With RPBE on r²SCAN geometries, we obtain for the recoil ejection of F from the surface of clean amorphous InGaZnO4 after addition of HF at 3.4 nm⁻² (PKA: F with 1 F–In bond to the surface, depth from topmost atom: 0.90 Å, direction: outward normal, cell: 1.16 nm², temperature: 0 K) (remark: not checked against measurements; a learned potential made the glass) an unrelaxed binding energy of F (cost of removal as a neutral atom, all atoms fixed) of 4.88 eV.